Calculated properties

- clean (110) surface of tungsten, surface W atom (bonded to 10 W, and to C of the adsorbate; level with the adsorbate-free surface's top heavy atom) beside the adsorbed product of the step SiMe3* → SiMe2* + Me* (earlier: SiMe3(NMe2) dissociates at its bond to NMe2), surface concentration Γ = 0.88 nm⁻²: RPBE ΔSCF on r2SCAN+rVV10 geometries (remark: its lab check passed, but had no case like this; the product may have lower forms) W 4f7/2 core-electron binding energy (CEBE) from EF on a scale anchored to one measured line 31.19 eV, W 4f7/2 relative binding energy (substrate line set to zero) -0.20 eV